Simulation summary

RbUPuO6 [No. 12] by r²SCAN => site moments (Pu) 2.74 μB
K2NpF6 [No. 71] by r2SCAN+U => site moments (Np) 2.60 μB